First-principles data

CaLa$_{3}$N$_{4}$ (calcium lanthanum nitride) (Pm-3m, no. 221) | r2SCAN | interband ε2 (3 eV) 2.4 | interband ε2 (5 eV) 4.6
Ba$_{3}$Au$_{2}$In$_{9}$ intermetallic (Immm, no. 71) | r2SCAN | interband ε2 (3 eV) 11 | interband ε2 (5 eV) 4.3
Ba$_{2}$Rh$_{6}$SnAs (barium rhodium tin arsenide) (R-3, no. 148) | r2SCAN | interband ε2 (0.5 eV) 36 | interband ε2 (0.75 eV) 38 | interband ε2 (1 eV) 30 | interband ε2 (1.25 eV) 31 | interband ε2 (1.5 eV) 28 | interband ε2 (2 eV) 21
La$_{3}$ZrAs$_{4}$ (lanthanum zirconium arsenide) (Cmmm, no. 65) | r2SCAN+rVV10 | interband ε2 (0.5 eV) 3.4 | interband ε2 (0.75 eV) 1.1 | interband ε2 (1 eV) 0.92 | interband ε2 (1.25 eV) 5.2 | interband ε2 (1.5 eV) 7.3 | interband ε2 (2 eV) 10
Ba$_{2}$Pd$_{4}$ZnGe$_{3}$ (barium palladium zinc germanide) (P-4m2, no. 115) | r2SCAN | interband ε2 (3 eV) 6.2 | interband ε2 (5 eV) 6.1
Sc4RuIr (P4/mmm) | r2SCAN | interband ε2 (0.5 eV) 57 | interband ε2 (0.75 eV) 34 | interband ε2 (1 eV) 27 | interband ε2 (1.25 eV) 22 | interband ε2 (1.5 eV) 24 | interband ε2 (2 eV) 14
YbAgGa$_{2}$ intermetallic (Pnma, no. 62) | r2SCAN | interband ε2 (3 eV) 19 | interband ε2 (5 eV) 5.3
RuRh3Zn2 (P4/mmm) | r2SCAN | interband ε2 (3 eV) 15 | interband ε2 (5 eV) 5.6
Sr$_{3}$PtIn$_{3}$Ge$_{2}$ (strontium platinum indium germanide) (P-62m, no. 189) | r2SCAN | interband ε2 (0.5 eV) 16 | interband ε2 (0.75 eV) 23 | interband ε2 (1 eV) 20 | interband ε2 (1.25 eV) 20 | interband ε2 (1.5 eV) 30 | interband ε2 (2 eV) 26
SrPd$_{2}$In$_{3}$ intermetallic (Cmcm, no. 63) | r2SCAN | interband ε2 (3 eV) 9.4 | interband ε2 (5 eV) 5.1
HfTiAs2 (P-6m2) | r2SCAN | interband ε2 (3 eV) 13 | interband ε2 (5 eV) 9.0
Mg2Ni3Si (R-3m) | r2SCAN | interband ε2 (3 eV) 9.5 | interband ε2 (5 eV) 7.6
La$_{2}$Zn$_{2}$N$_{3}$ (lanthanum zinc nitride) (C2/m, no. 12) | r2SCAN | interband ε2 (0.5 eV) 0.00 | interband ε2 (0.75 eV) 0.05 | interband ε2 (1 eV) 0.78 | interband ε2 (1.25 eV) 1.7 | interband ε2 (1.5 eV) 3.6 | interband ε2 (2 eV) 2.8
ScPd$_{7}$As$_{2}$ (scandium palladium arsenide) (I4/mmm, no. 139) | r2SCAN | interband ε2 (0.5 eV) 42 | interband ε2 (0.75 eV) 23 | interband ε2 (1 eV) 17 | interband ε2 (1.25 eV) 27 | interband ε2 (1.5 eV) 27 | interband ε2 (2 eV) 27
Hf2ZrIrAg2Al3 (Amm2) | r2SCAN | interband ε2 (0.5 eV) 47 | interband ε2 (0.75 eV) 30 | interband ε2 (1 eV) 29 | interband ε2 (1.25 eV) 28 | interband ε2 (1.5 eV) 24 | interband ε2 (2 eV) 15
SrAu$_{2}$In$_{2}$ intermetallic (I4/mmm, no. 139) | r2SCAN | interband ε2 (0.5 eV) 39 | interband ε2 (0.75 eV) 20 | interband ε2 (1 eV) 24 | interband ε2 (1.25 eV) 23 | interband ε2 (1.5 eV) 19 | interband ε2 (2 eV) 15
La$_{2}$Pd$_{6}$P (lanthanum palladium phosphide) (R-3m, no. 166) | r2SCAN | interband ε2 (0.5 eV) 54 | interband ε2 (0.75 eV) 35 | interband ε2 (1 eV) 16 | interband ε2 (1.25 eV) 12 | interband ε2 (1.5 eV) 15 | interband ε2 (2 eV) 14
Ba$_{3}$Ge$_{2}$Bi$_{3}$ (C2/m, no. 12) | r2SCAN+rVV10 | interband ε2 (0.5 eV) 52 | interband ε2 (0.75 eV) 24 | interband ε2 (1 eV) 18 | interband ε2 (1.25 eV) 17 | interband ε2 (1.5 eV) 14 | interband ε2 (2 eV) 13
Hf2RhAs (P21/m) | r2SCAN | interband ε2 (3 eV) 13 | interband ε2 (5 eV) 12
Sc4SbAsSe2 (P2/m) | r2SCAN | interband ε2 (0.5 eV) 5.8 | interband ε2 (0.75 eV) 7.8 | interband ε2 (1 eV) 5.3 | interband ε2 (1.25 eV) 5.0 | interband ε2 (1.5 eV) 6.1 | interband ε2 (2 eV) 7.7
Sr$_{2}$Pd$_{6}$GeSb (C2/m, no. 12) | r2SCAN | interband ε2 (0.5 eV) 57 | interband ε2 (0.75 eV) 31 | interband ε2 (1 eV) 20 | interband ε2 (1.25 eV) 18 | interband ε2 (1.5 eV) 19 | interband ε2 (2 eV) 15
MnNiRhSn intermetallic (I-4m2, no. 119) | r2SCAN | interband ε2 (0.5 eV) 21 | interband ε2 (0.75 eV) 10 | interband ε2 (1 eV) 8.6 | interband ε2 (1.25 eV) 8.8 | interband ε2 (1.5 eV) 12 | interband ε2 (2 eV) 13
AcNiZn2 (Cmcm) | r2SCAN | interband ε2 (3 eV) 13 | interband ε2 (5 eV) 5.7
La$_{2}$Ag$_{2}$SnSi (lanthanum silver tin silicide) (P3m1, no. 156) | r2SCAN | interband ε2 (0.5 eV) 7.0 | interband ε2 (0.75 eV) 7.4 | interband ε2 (1 eV) 21 | interband ε2 (1.25 eV) 27 | interband ε2 (1.5 eV) 41 | interband ε2 (2 eV) 18
Sr$_{4}$Ir$_{2}$In$_{3}$ intermetallic (C2/m, no. 12) | r2SCAN | interband ε2 (0.5 eV) 45 | interband ε2 (0.75 eV) 32 | interband ε2 (1 eV) 33 | interband ε2 (1.25 eV) 23 | interband ε2 (1.5 eV) 16 | interband ε2 (2 eV) 13
TaCuGe$_{2}$ (tantalum copper germanide) (P4/nmm, no. 129) | r2SCAN | interband ε2 (0.5 eV) 35 | interband ε2 (0.75 eV) 41 | interband ε2 (1 eV) 26 | interband ε2 (1.25 eV) 21 | interband ε2 (1.5 eV) 29 | interband ε2 (2 eV) 29
InSn$_{4}$Te$_{5}$ (indium tin telluride) (Immm, no. 71) | r2SCAN+rVV10 | interband ε2 (3 eV) 16 | interband ε2 (5 eV) 2.7
CoSn$_{2}$ intermetallic (I4/mcm, no. 140) | r2SCAN | interband ε2 (3 eV) 30 | interband ε2 (5 eV) 10
PtRh$_{2}$Te$_{6}$ (platinum rhodium telluride) (P-31m, no. 162) | r2SCAN+rVV10 | interband ε2 (3 eV) 13 | interband ε2 (5 eV) 5.6
Ca$_{8}$RhZn$_{2}$ intermetallic (C2/m, no. 12) | r2SCAN | interband ε2 (3 eV) 4.6 | interband ε2 (5 eV) 3.0
Sr$_{2}$Pd$_{2}$Ga intermetallic (Immm, no. 71) | r2SCAN | interband ε2 (3 eV) 5.9 | interband ε2 (5 eV) 4.2
Ni$_{2}$InAs (nickel indium arsenide) (Pbcm, no. 57) | r2SCAN | interband ε2 (0.5 eV) 105 | interband ε2 (0.75 eV) 43 | interband ε2 (1 eV) 28 | interband ε2 (1.25 eV) 21 | interband ε2 (1.5 eV) 19 | interband ε2 (2 eV) 15